Simulation summary

Ag_Si in ScSi(010) (Sc-terminated, site depth 5.4 Å), in the c < a < b setting | rev-vdW-DF2 | vertical offset of Ag above the highest atoms of the clean substrate: -5.31 Å | Ag offset from the lattice site: 0.07 Å | r(Ag–nearest Si): 2.51 Å | r(Ag–nearest Sc): 2.78 Å | Bader net atomic charge Q(Ag): -1.43 e | largest host-lattice atomic displacement u_max: 0.10 Å
Ag in place of one Si atom in the top plane of the Si-terminated hexagonal MoSi2(10-11) surface | rev-vdW-DF2 | vertical offset of Ag above the highest atoms of the clean substrate: 0.39 Å | Ag offset from the lattice site: 0.42 Å | r(Ag–nearest Si): 2.56 Å | r(Ag–nearest Mo): 2.81 Å | Bader net atomic charge Q(Ag): -0.09 e | largest host-lattice atomic displacement u_max: 0.23 Å